First-principles data

Q: What does r²SCAN+rVV10 give for MoRuSi (F-43m)?
A: The magnetization M is 0.00 μB per atom.

Task: estimate the r²SCAN+rVV10 result for LiY3ZnAs4 (R3m).
Answer: magnetization M 0.00 μB per atom

Q: What does r²SCAN+rVV10 give for InAs (Pa3̄)?
A: The magnetization M is 0.00 μB per atom.

Q: What does r²SCAN give for Cr₂AlGa₂La₃O₁₂ (I4₁/acd)?
A: The magnetization M is 0.00 μB per atom.

Q: What does r²SCAN give for BaPbF6 (R-3)?
A: The magnetization M is 0.00 μB per atom.

Q: What does r²SCAN+rVV10 give for trigonal BaSi₂?
A: The magnetization M is 0.00 μB per atom.

Q: What does r²SCAN give for rock-salt InP (Fm-3m)?
A: The magnetization M is 0.00 μB per atom.

Q: What does r²SCAN give for TiBi₈F₆ (P4/nmm)?
A: The magnetization M is 0.00 μB per atom.

Task: estimate the rev-vdW-DF2 result for Ba₉Bi₄C₆H₆Te₄I₅F₁₇ (P3).
Answer: magnetization M 0.00 μB per atom

Q: What does r²SCAN give for Mg2ZnN2 (I4/mmm)?
A: The magnetization M is 0.00 μB per atom.

Q: What does GGA-PBEsol give for NiGe₂SiO₇ (P1)?
A: The magnetization M is 0.00 μB per atom.

Task: estimate the r²SCAN result for V₂CdMg₂O₈ (Cmce).
Answer: magnetization M 0.00 μB per atom

Task: estimate the r²SCAN result for NbTiBaTlO₆ (R3m).
Answer: magnetization M 0.00 μB per atom

Task: estimate the r²SCAN+rVV10 result for Al₂BeSe₄ (Pnma).
Answer: magnetization M 0.00 μB per atom

Task: estimate the r²SCAN result for CaAg2Si2 (I4/mmm).
Answer: magnetization M 0.00 μB per atom

Task: estimate the r²SCAN+U result for Ti₃O₅ (Cmc2₁).
Answer: magnetization M 0.00 μB per atom

Q: What does r²SCAN give for GeNbSe (P4/nmm)?
A: The magnetization M is 0.00 μB per atom.

Q: What does r²SCAN+rVV10 give for BiThSb (P4/nmm)?
A: The magnetization M is 0.00 μB per atom.

Q: What does r²SCAN give for Gd₃AsO₃ (C2/m)?
A: The magnetization M is 0.00 μB per atom.

Task: estimate the r²SCAN+rVV10 result for MgAl(BO3)(CO3) (P2/c).
Answer: magnetization M 0.00 μB per atom

Q: What does r²SCAN give for CaInSn (P63mc)?
A: The magnetization M is 0.00 μB per atom.

Task: estimate the r²SCAN+rVV10 result for AgRh₅Ba₁₂ (C2/m).
Answer: magnetization M 0.00 μB per atom

Task: estimate the r²SCAN+rVV10 result for Ru₃Hf₃As₂Te (P6̄2m).
Answer: magnetization M 0.00 μB per atom

Task: estimate the r²SCAN result for Rb2CdZn2Sn2Sb6 (I-42m).
Answer: magnetization M 0.00 μB per atom

Task: estimate the HSE06 result for zircon-type ScPO₄ (I4₁/amd).
Answer: magnetization M 0.00 μB per atom

Q: What does r²SCAN give for BeTc₅Si₂ (I4/mcm)?
A: The magnetization M is 0.00 μB per atom.

Task: estimate the r²SCAN result for WMgSiN₄ (R3̄).
Answer: magnetization M 0.00 μB per atom

Q: What does r²SCAN+rVV10 give for NbTe₃I (P1̄)?
A: The magnetization M is 0.00 μB per atom.

Task: estimate the r²SCAN result for SnW3O9 (P6/mmm).
Answer: magnetization M 0.00 μB per atom

Task: estimate the r²SCAN+U result for tetragonal perovskite TiSnO3 (P4mm).
Answer: magnetization M 0.00 μB per atom

Task: estimate the r²SCAN result for Pd₄Ni₄Co (I4/mmm).
Answer: magnetization M 0.74 μB per atom

Q: What does r²SCAN give for Ga₃₀Au₄PdY₅ (P4/m)?
A: The magnetization M is 0.00 μB per atom.